Calculated properties

crystal & space group & system & theory & remark & result \\
\hline
gas-phase abstraction from Al(CH$_3$)$_3$ by CF$_3$ to form Al(CH$_2$)(CH$_3$)$_2$ and CHF$_3$ & - & - & CCSD(T)//ωB97X-D3(BJ) & - & reaction enthalpy at 298 K -38.9 kJ/mol \\
monoclinic HfO2 & P21/c & Te on O's site, charge +1, spin 1/2, on the O site with 3 Hf at a mean 2.08 Å, about C1 symmetry, nucleus: O with 3 Hf at 2.09 to 2.34 Å, 2.43 Å from the atom with the most spin & HSE06 hybrid DFT & this charge is never the stable one & isotropic ¹⁷O hyperfine coupling a -51.0 MHz; axial ¹⁷O hyperfine coupling b (A∥ = a + 2b) -22.6 MHz; quadrupole coupling eQVzz/h of ¹⁷O 1.70 MHz; field-gradient asymmetry η 0.13; net spin on the atom (in its Voronoi cell) 0.138 electrons; net s spin on the atom (in its PAW sphere) 0.007 electrons \\